hybrid DFT (HSE06) gives potassium calcium bromide (Cmcm, No. 63) (-2.25% biaxial strain in the (001) plane) a d_max from Ca to its first coordination shell of 2.898 Å and a strain perpendicular to the (001) plane of 1.415 %.